Simulation summary

Q: What does ωB97M(2) with measured sublimation enthalpies and rev-vdW-DF2's formation energy of the solid give for the reaction ScCp2Cl(g) + SiH3CH3(g) → ScSi(s) + 29/14 CpH(g) + 9/14 CH4(g) + HCl(g) (remark: the same calculation in ωB97M-V missed its lab check)?
A: The reaction enthalpy at 298 K is 2.78 eV.

Q: What does ωB97M(2) with measured sublimation enthalpies and rev-vdW-DF2's formation energy of the solid give for the reaction Ni(iPr-amd)2(g) + 5 Al(CH3CH(CH2)CH3)3(g) → NiAl3(s) + 2 Al(CH3CH(CH2)CH3)2(iPr-amd)(g) + 11 CH3C(CH2)CH3(g) + 11/2 H2(g) (iPr-amd: N,N'-diisopropylacetamidinate) (remark: the same calculation in ωB97M-V missed its lab check)?
A: The reaction enthalpy at 298 K is 1.55 eV.

Task: estimate the ωB97M(2) with measured sublimation enthalpies result for the reaction Rh(MeCp)(chd)(g) + 53/2 N2O(g) → Rh(s) + 12 CO2(g) + 5 H2(g) + 53/2 N2(g) + 5/2 H2O(g) (chd: 1,3-cyclohexadiene) (remark: the same calculation in ωB97M-V missed its lab check).
Answer: reaction enthalpy at 298 K -79.49 eV

Task: estimate the ωB97M(2) with measured sublimation enthalpies and rev-vdW-DF2's formation energy of the solid result for the reaction Cu(dmap)2(g) + 3 AlH(CH3)2(g) → CuAl(s) + 2 Al(CH3)3(g) + 2 Hdmap(g) + 1/2 H2(g) (Hdmap: 1-dimethylamino-2-propanol, dmap: 1-dimethylamino-2-propoxide) (remark: the same calculation in ωB97M-V missed its lab check).
Answer: reaction enthalpy at 298 K -2.85 eV

Task: estimate the ωB97M(2) with measured sublimation enthalpies result for the reaction Ru(cymene)(chd)(g) + 69/4 O2(g) → Ru(s) + 16 CO2(g) + 17/2 H2(g) + 5/2 H2O(g) (chd: 1,3-cyclohexadiene, cymene: p-cymene) (remark: the same calculation in ωB97M-V missed its lab check).
Answer: reaction enthalpy at 298 K -71.02 eV

Q: What does ωB97M-V with measured sublimation enthalpies give for the reaction Ni(acac)2(g) + 1/2 (CH3)3CNH2(g) → Ni(s) + 2 Hacac(g) + 3/4 C2H4(g) + 1/2 HCN(g) (Hacac: acetylacetone (enol), acac: acetylacetonate) (remark: this method missed its lab check)?
A: The reaction enthalpy at 298 K is 1.20 eV.

Task: estimate the ωB97M-V with measured sublimation enthalpies result for the reaction Co(iPr-amd)2(g) + CH3OH(g) → Co(s) + 2 HiPr-amd(g) + HCHO(g) (HiPr-amd: N,N'-diisopropylacetamidine, iPr-amd: N,N'-diisopropylacetamidinate) (remark: this method missed its lab check).
Answer: reaction enthalpy at 298 K -0.25 eV

Q: What does ωB97M-V with measured sublimation enthalpies and rev-vdW-DF2's formation energy of the solid give for the reaction CoH(PF3)4(g) + 2/3 Si3H8(g) → CoSi2(s) + 4 PF3(g) + 19/6 H2(g) (remark: this method missed its lab check)?
A: The reaction enthalpy at 298 K is -1.13 eV.

Q: What does ωB97M(2) with measured sublimation enthalpies give for the reaction W(C6H6)2(g) + 6 H2O(g) → W(s) + C6H6(g) + 6 CO(g) + 9 H2(g) (remark: the same calculation in ωB97M-V missed its lab check)?
A: The reaction enthalpy at 298 K is 5.62 eV.

Task: estimate the ωB97M-V with measured sublimation enthalpies result for the reaction Ir(acac)(CO)2(g) + 27/4 O2(g) → Ir(s) + 7 CO2(g) + 7/2 H2O(g) (acac: acetylacetonate) (remark: this method missed its lab check).
Answer: reaction enthalpy at 298 K -29.81 eV

Q: What does ωB97M-V with measured sublimation enthalpies give for the reaction Pt(CH3)2(CO)2(g) + chd(g) → Pt(s) + C6H6(g) + 2 CO(g) + 2 CH4(g) (chd: 1,3-cyclohexadiene) (remark: this method missed its lab check)?
A: The reaction enthalpy at 298 K is -2.06 eV.

Q: What does ωB97M(2) with measured sublimation enthalpies and rev-vdW-DF2's formation energy of the solid give for the reaction Ni(tmeda)Cl2(g) + 5/3 Al(CH3)3(g) → NiAl(s) + 2/3 AlCl3(g) + tmeda(g) + 5/2 C2H4(g) + 5/2 H2(g) (tmeda: tetramethylethylenediamine) (remark: the same calculation in ωB97M-V missed its lab check)?
A: The reaction enthalpy at 298 K is 0.66 eV.

Task: estimate the CCSD(T) with measured sublimation enthalpies and rev-vdW-DF2's formation energy of the solid result for the reaction 5 MoH2Cp2(g) + 3/2 Si2Cl6(g) + 29/2 H2(g) → Mo5Si3(s) + 5 CpH(g) + 25/2 C2H4(g) + 9 HCl(g).
Answer: reaction enthalpy at 298 K 2.35 eV

Q: What does CCSD(T) with measured sublimation enthalpies and rev-vdW-DF2's formation energy of the solid give for the reaction MoCl5(g) + 9/4 Si2H6(g) → MoSi2(s) + 5/2 SiCl2(g) + 27/4 H2(g)?
A: The reaction enthalpy at 298 K is -3.42 eV.

Q: What does ωB97M(2) with measured sublimation enthalpies and rev-vdW-DF2's formation energy of the solid give for the reaction 1/2 [RuCl2(CO)3]2(g) + 7 AlH3(N(CH3)3)(g) → RuAl6(s) + AlHCl2(g) + 7 N(CH3)3(g) + 3 CO(g) + 10 H2(g) (remark: the same calculation in ωB97M-V missed its lab check)?
A: The reaction enthalpy at 298 K is -0.25 eV.

Q: What does ωB97M-V with measured sublimation enthalpies give for the reaction Cu(hfac)2(g) + chd(g) → Cu(s) + 2 Hhfac(g) + C6H6(g) (Hhfac: hexafluoroacetylacetone (enol), chd: 1,3-cyclohexadiene, hfac: hexafluoroacetylacetonate) (remark: this method missed its lab check)?
A: The reaction enthalpy at 298 K is -0.91 eV.

Task: estimate the ωB97M-V with measured sublimation enthalpies and rev-vdW-DF2's formation energy of the solid result for the reaction 9 Cu(P(CH3)3)Cp(g) + 7 Al(CH3)3(g) → Cu9Al4(s) + 3 Al(CH3)2Cp(g) + 6 CpH(g) + 9 P(CH3)3(g) + 15/2 C2H4(g) + 9/2 H2(g) (remark: this method missed its lab check).
Answer: reaction enthalpy at 298 K 2.06 eV